DFT results

the gas-phase dissociation c-C2H4O → C2H3O (SMILES [CH]1CO1) + H (parent molecule: ethylene oxide) was studied in ωB97M-V//ωB97X-D3(BJ) (remark: not checked against measurements), where its bond dissociation energy at 0 K equals 4.41 eV.
Within PBE0-D3(BJ)//ωB97X-D3(BJ), cleavage of the RuO$_2$F–O bond in gas-phase RuO$_3$F (remark: not checked against measurements) is found to have a bond dissociation energy at 0 K of 3.20 eV.
Within PBE0-D3(BJ)//ωB97X-D3(BJ), the gas-phase dissociation AlH(NEt2) → AlH + NEt2 (remark: not checked against measurements) is found to have a bond dissociation energy at 0 K of 2.47 eV.
Within B2GP-PLYP-D3(BJ)//ωB97X-D3(BJ), bond scission in a free NbCl$_5$(CO) molecule to form NbCl$_5$ and CO (remark: not checked against measurements) is found to have a bond dissociation energy at 0 K of 0.38 eV.
Within B2GP-PLYP-D3(BJ)//ωB97X-D3(BJ), the gas-phase dissociation MoOCl(OtBu) → MoCl(OtBu) + O (remark: not checked against measurements) is found to have a bond dissociation energy at 0 K of 6.96 eV.
the gas-phase dissociation TaCl4(OMe) → TaCl3(OMe) + Cl was studied in B2GP-PLYP-D3(BJ)//ωB97X-D3(BJ) (remark: not checked against measurements), where its bond dissociation energy at 0 K equals 4.02 eV.
cleavage of the LaCl$_2$(C$_2$H$_4$)–Cl bond in gas-phase LaCl$_3$(C$_2$H$_4$) was studied in B2GP-PLYP-D3(BJ)//ωB97X-D3(BJ) (remark: not checked against measurements), where its bond dissociation energy at 0 K equals 4.83 eV.
Within ωB97M-V//ωB97X-D3(BJ), the loss of one Y atom from Y(SH) to give SH in the gas phase (remark: not checked against measurements; an atom's spin-orbit lowering may be too small) is found to have a bond dissociation energy at 0 K of 3.85 eV.
the gas-phase bond cleavage of CH$_2$FCH=CH$_2$ giving CH$_2$FCCH$_2$ + H (parent molecule: 3-fluoropropene) was studied in ωB97M-V//ωB97X-D3(BJ) (remark: not checked against measurements), where its bond dissociation energy at 0 K equals 4.64 eV.
Within r²SCAN-D4//ωB97X-D3(BJ), the gas-phase dissociation GaH2(OtBu) → GaH(OtBu) + H (remark: not checked against measurements) is found to have a bond dissociation energy at 0 K of 3.20 eV.
Within PBE0-D3(BJ)//ωB97X-D3(BJ), cleavage of the SiH$_3$–H bond in gas-phase SiH$_4$ (remark: not checked against measurements) is found to have a bond dissociation energy at 0 K of 3.70 eV.
the gas-phase dissociation CH3CF2CH3 → CH3CF2 + CH3 (parent molecule: 2,2-difluoropropane) was studied in PBE0-D3(BJ)//ωB97X-D3(BJ) (remark: not checked against measurements), where its bond dissociation energy at 0 K equals 3.90 eV.
Within CCSD(T)//ωB97X-D3(BJ), cleavage of the SbHBr–H bond in gas-phase SbH$_2$Br (remark: not checked against measurements) is found to have a bond dissociation energy at 0 K of 2.68 eV.
Within r²SCAN-D4//ωB97X-D3(BJ), the gas-phase dissociation InH3(SMe2) → InH3 + Me2S (remark: not checked against measurements) is found to have a bond dissociation energy at 0 K of 0.71 eV.
cleavage of the AlFI–I bond in gas-phase AlFI$_2$ was studied in ωB97M-V//ωB97X-D3(BJ) (remark: not checked against measurements), where its bond dissociation energy at 0 K equals 3.37 eV.
the gas-phase dissociation GaCl3(NMe3) → GaCl2(NMe3) + Cl was studied in PBE0-D3(BJ)//ωB97X-D3(BJ) (remark: not checked against measurements), where its bond dissociation energy at 0 K equals 4.48 eV.
Within B2GP-PLYP-D3(BJ)//ωB97X-D3(BJ), the gas-phase dissociation Te(iPr)F → TeF + iPr (remark: not checked against measurements) is found to have a bond dissociation energy at 0 K of 2.14 eV.
the gas-phase dissociation InH2(NEt2) → InH2 + NEt2 was studied in r²SCAN-D4//ωB97X-D3(BJ) (remark: not checked against measurements), where its bond dissociation energy at 0 K equals 2.41 eV.
the gas-phase dissociation CuCp(PH3) → CuCp + PH3 was studied in B2GP-PLYP-D3(BJ)//ωB97X-D3(BJ) (remark: not checked against measurements), where its bond dissociation energy at 0 K equals 1.95 eV.
Within B2GP-PLYP-D3(BJ)//ωB97X-D3(BJ), bond scission in a free SnCl(NH$_2$) molecule to form SnCl and NH$_2$ (remark: not checked against measurements) is found to have a bond dissociation energy at 0 K of 3.25 eV.
Within r²SCAN-D4//ωB97X-D3(BJ), bond scission in a free TeBr(NH$_2$) molecule to form TeBr and NH$_2$ (remark: not checked against measurements) is found to have a bond dissociation energy at 0 K of 2.17 eV.
Within CCSD(T)//ωB97X-D3(BJ), the gas-phase dissociation Sn(O)Me → SnO + CH3 (remark: not checked against measurements) is found to have a bond dissociation energy at 0 K of 0.39 eV.
the gas-phase dissociation SeH(NEtMe) → SeH + NEtMe was studied in r²SCAN-D4//ωB97X-D3(BJ) (remark: not checked against measurements), where its bond dissociation energy at 0 K equals 1.80 eV.
Within PBE0-D3(BJ)//ωB97X-D3(BJ), cleavage of the HfH$_2$(SH)–H bond in gas-phase HfH$_3$(SH) (remark: not checked against measurements) is found to have a bond dissociation energy at 0 K of 3.21 eV.
Within B2GP-PLYP-D3(BJ)//ωB97X-D3(BJ), the gas-phase dissociation ZnMe(SiH3) → Zn(SiH3) + CH3 (remark: not checked against measurements) is found to have a bond dissociation energy at 0 K of 2.94 eV.
Within ωB97M-V//ωB97X-D3(BJ), bond scission in a free Co(CO)$_3$(NO) molecule to form Co(CO)$_2$(NO) and CO (remark: not checked against measurements; spin-contaminated) is found to have a bond dissociation energy at 0 K of 1.20 eV.
Within r²SCAN-D4//ωB97X-D3(BJ), bond scission in a free ZnCl$_2$(C$_2$H$_4$) molecule to form ZnCl$_2$ and C$_2$H$_4$ (remark: not checked against measurements) is found to have a bond dissociation energy at 0 K of 0.37 eV.
cleavage of the SbF–O bond in gas-phase SbOF was studied in r²SCAN-D4//ωB97X-D3(BJ) (remark: not checked against measurements), where its bond dissociation energy at 0 K equals 4.74 eV.
Within CCSD(T)//ωB97X-D3(BJ), the reaction AlCl₂(NSi₂H₆)(g) → AlCl₂(g) + NSi₂H₆(g) (remark: not checked against measurements) is found to have a bond dissociation energy at 0 K of 4.89 eV.
Within PBE0-D3(BJ)//ωB97X-D3(BJ), the gas-phase dissociation SiMe3(iPr) → SiMe2(iPr) + CH3 (remark: not checked against measurements) is found to have a bond dissociation energy at 0 K of 3.79 eV.
Within ωB97M-V//ωB97X-D3(BJ), cleavage of the B(CO)–H bond in gas-phase BH(CO) (remark: not checked against measurements) is found to have a bond dissociation energy at 0 K of 4.53 eV.
Within r²SCAN-D4//ωB97X-D3(BJ), the gas-phase dissociation WHF4 → WF4 + H (remark: not checked against measurements) is found to have a bond dissociation energy at 0 K of 2.43 eV.